{"formula": "MgCo₆As₃P", "sg": "Amm2", "xc": "r2SCAN", "mean Bader basin volume (Mg) [Å³]": 5.5, "mean Bader basin volume (Co) [Å³]": 11.1, "mean Bader basin volume (As) [Å³]": 16.5, "mean Bader basin volume (P) [Å³]": 15.3}
{"formula": "yttrium manganese nickel germanide Y₂MnNi₄Ge₃", "sg": "P-4m2", "xc": "r2SCAN", "mean Bader basin volume (Y) [Å³]": 15.0, "mean Bader basin volume (Mn) [Å³]": 13.3, "mean Bader basin volume (Ni) [Å³]": 15.1, "mean Bader basin volume (Ge) [Å³]": 18.1}
{"formula": "intermetallic TiTaRh₆", "sg": "P4/mmm", "xc": "r2SCAN", "mean Bader basin volume (Ti) [Å³]": 9.0, "mean Bader basin volume (Ta) [Å³]": 12.0, "mean Bader basin volume (Rh) [Å³]": 15.4}
{"formula": "intermetallic WFeRuZn", "sg": "F-43m", "xc": "r2SCAN", "mean Bader basin volume (W) [Å³]": 15.1, "mean Bader basin volume (Fe) [Å³]": 11.6, "mean Bader basin volume (Ru) [Å³]": 16.4, "mean Bader basin volume (Zn) [Å³]": 11.1}
{"formula": "C6H6S5", "sg": "P21/c", "xc": "r2SCAN+rVV10", "mean Bader basin volume (C) [Å³]": 9.5, "mean Bader basin volume (H) [Å³]": 6.4, "mean Bader basin volume (S) [Å³]": 24.9}
{"formula": "sodium copper fluoride NaCu₃F₆", "sg": "Cmmm", "xc": "r2SCAN+U", "mean Bader basin volume (Na) [Å³]": 8.7, "mean Bader basin volume (Cu) [Å³]": 11.0, "mean Bader basin volume (F) [Å³]": 13.6}
{"formula": "C6H18Cl2N2O4", "sg": "P1", "xc": "r2SCAN+rVV10", "mean Bader basin volume (C) [Å³]": 7.0, "mean Bader basin volume (H) [Å³]": 4.1, "mean Bader basin volume (O) [Å³]": 17.5, "mean Bader basin volume (N) [Å³]": 12.4, "mean Bader basin volume (Cl) [Å³]": 33.9}
{"formula": "intermetallic Sc₆MgPt₅", "sg": "Immm", "xc": "r2SCAN", "mean Bader basin volume (Sc) [Å³]": 10.7, "mean Bader basin volume (Mg) [Å³]": 6.9, "mean Bader basin volume (Pt) [Å³]": 29.5}
{"formula": "CuC₃N₃H₄Br", "sg": "P-1", "xc": "r2SCAN+rVV10", "mean Bader basin volume (Cu) [Å³]": 14.3, "mean Bader basin volume (C) [Å³]": 8.4, "mean Bader basin volume (N) [Å³]": 11.7, "mean Bader basin volume (H) [Å³]": 5.8, "mean Bader basin volume (Br) [Å³]": 37.6}
{"formula": "Ti₂CS MAX phase", "xc": "r2SCAN", "mean Bader basin volume (Ti) [Å³]": 8.7, "mean Bader basin volume (C) [Å³]": 13.5, "mean Bader basin volume (S) [Å³]": 19.0}
{"formula": "intermetallic CoGaAl", "sg": "Pnma", "xc": "r2SCAN", "mean Bader basin volume (Co) [Å³]": 18.5, "mean Bader basin volume (Ga) [Å³]": 17.5, "mean Bader basin volume (Al) [Å³]": 8.1}
{"formula": "Ta3CS3", "sg": "P21/m", "xc": "r2SCAN", "mean Bader basin volume (Ta) [Å³]": 12.3, "mean Bader basin volume (C) [Å³]": 11.5, "mean Bader basin volume (S) [Å³]": 21.7}
{"formula": "lutetium indium bromide LuInBr₆", "sg": "C2", "xc": "r2SCAN+rVV10", "mean Bader basin volume (Lu) [Å³]": 14.0, "mean Bader basin volume (In) [Å³]": 15.1, "mean Bader basin volume (Br) [Å³]": 37.3}
{"formula": "NdRhIn", "sg": "P-62m", "xc": "r2SCAN", "mean Bader basin volume (Nd) [Å³]": 20.1, "mean Bader basin volume (Rh) [Å³]": 24.8, "mean Bader basin volume (In) [Å³]": 22.3}
{"formula": "intermetallic CoNi₁₄Al", "sg": "Amm2", "xc": "r2SCAN", "mean Bader basin volume (Co) [Å³]": 11.5, "mean Bader basin volume (Ni) [Å³]": 11.0, "mean Bader basin volume (Al) [Å³]": 4.7}
{"formula": "mercury iron oxide HgFeO₃", "sg": "P2₁/m", "xc": "r2SCAN+U+rVV10", "mean Bader basin volume (Hg) [Å³]": 19.2, "mean Bader basin volume (Fe) [Å³]": 8.4, "mean Bader basin volume (O) [Å³]": 13.6}
{"formula": "RbLaSiS₄", "sg": "Pnma", "xc": "r2SCAN+rVV10", "mean Bader basin volume (Rb) [Å³]": 28.3, "mean Bader basin volume (La) [Å³]": 20.9, "mean Bader basin volume (Si) [Å³]": 5.4, "mean Bader basin volume (S) [Å³]": 32.3}
{"formula": "intermetallic Sc₃Co₂NiSn₃", "sg": "P-62m", "xc": "r2SCAN", "mean Bader basin volume (Sc) [Å³]": 11.2, "mean Bader basin volume (Co) [Å³]": 19.5, "mean Bader basin volume (Ni) [Å³]": 15.4, "mean Bader basin volume (Sn) [Å³]": 23.1}
{"formula": "Mg4Ir7As6", "sg": "Im-3m", "xc": "r2SCAN", "mean Bader basin volume (Mg) [Å³]": 5.5, "mean Bader basin volume (Ir) [Å³]": 19.9, "mean Bader basin volume (As) [Å³]": 17.6}
{"formula": "intermetallic Cu₂Ag₂Au₇", "sg": "Imm2", "xc": "r2SCAN", "mean Bader basin volume (Cu) [Å³]": 11.3, "mean Bader basin volume (Ag) [Å³]": 15.3, "mean Bader basin volume (Au) [Å³]": 19.0}
{"formula": "C₈H₁₀MnN₁₂", "sg": "P-1", "xc": "r2SCAN+rVV10", "mean Bader basin volume (Mn) [Å³]": 10.3, "mean Bader basin volume (C) [Å³]": 8.5, "mean Bader basin volume (N) [Å³]": 14.4, "mean Bader basin volume (H) [Å³]": 5.0}
{"formula": "C₁₇H₁₃N₃O", "sg": "P-1", "xc": "r2SCAN+rVV10", "mean Bader basin volume (C) [Å³]": 10.3, "mean Bader basin volume (H) [Å³]": 6.2, "mean Bader basin volume (O) [Å³]": 15.2, "mean Bader basin volume (N) [Å³]": 16.6}
{"formula": "intermetallic MgAu₂Ga₂", "sg": "P6₃/mmc", "xc": "r2SCAN", "mean Bader basin volume (Mg) [Å³]": 6.5, "mean Bader basin volume (Au) [Å³]": 28.8, "mean Bader basin volume (Ga) [Å³]": 17.0}
{"formula": "cesium rubidium sodium iodide CsRb₂Na₃I₆", "sg": "C2/m", "xc": "r2SCAN+rVV10", "mean Bader basin volume (Cs) [Å³]": 39.7, "mean Bader basin volume (Rb) [Å³]": 30.4, "mean Bader basin volume (Na) [Å³]": 10.8, "mean Bader basin volume (I) [Å³]": 59.7}
{"formula": "strontium titanium tin oxide Sr₂TiSnO₆", "sg": "C2/m", "xc": "r2SCAN", "mean Bader basin volume (Sr) [Å³]": 15.8, "mean Bader basin volume (Ti) [Å³]": 6.7, "mean Bader basin volume (Sn) [Å³]": 9.4, "mean Bader basin volume (O) [Å³]": 13.0}
{"formula": "bismuth nickel titanium oxide Bi₂NiTiO₆", "sg": "P2₁/c", "xc": "r2SCAN+U", "mean Bader basin volume (Bi) [Å³]": 16.4, "mean Bader basin volume (Ni) [Å³]": 8.7, "mean Bader basin volume (Ti) [Å³]": 6.8, "mean Bader basin volume (O) [Å³]": 12.0}
{"formula": "barium palladium antimonide Ba₂Pd₅Sb₄", "sg": "Fmmm", "xc": "r2SCAN+rVV10", "mean Bader basin volume (Ba) [Å³]": 28.1, "mean Bader basin volume (Pd) [Å³]": 22.3, "mean Bader basin volume (Sb) [Å³]": 25.3}
{"formula": "intermetallic YFe₄In", "sg": "F-43m", "xc": "r2SCAN", "mean Bader basin volume (Y) [Å³]": 14.4, "mean Bader basin volume (Fe) [Å³]": 15.1, "mean Bader basin volume (In) [Å³]": 20.6}
{"formula": "YbPt2", "sg": "Fd-3m", "xc": "r2SCAN", "mean Bader basin volume (Yb) [Å³]": 15.1, "mean Bader basin volume (Pt) [Å³]": 20.1}
{"formula": "KNaPt(CN)₄·3H₂O", "sg": "Cc", "xc": "r2SCAN+rVV10", "mean Bader basin volume (K) [Å³]": 20.8, "mean Bader basin volume (Na) [Å³]": 8.7, "mean Bader basin volume (Pt) [Å³]": 17.9, "mean Bader basin volume (C) [Å³]": 10.5, "mean Bader basin volume (O) [Å³]": 20.0, "mean Bader basin volume (N) [Å³]": 21.3}
{"formula": "intermetallic Sr₃Zn₅", "sg": "C2/m", "xc": "r2SCAN", "mean Bader basin volume (Sr) [Å³]": 22.4, "mean Bader basin volume (Zn) [Å³]": 29.0}
{"formula": "strontium magnesium iridium antimonide Sr₂MgIr₃Sb₄", "sg": "P-4m2", "xc": "r2SCAN", "mean Bader basin volume (Sr) [Å³]": 19.0, "mean Bader basin volume (Mg) [Å³]": 6.5, "mean Bader basin volume (Ir) [Å³]": 27.0, "mean Bader basin volume (Sb) [Å³]": 26.5}